[vdW-DF-C09] LaY2Au2Zn (I4mm) (remark: doubtful: it includes the strain energy of another functional's geometry): energy relative to the composition-weighted average of Y3Au2Zn and La3Au2Zn in their P4/mmm forms = 17.58 meV per atom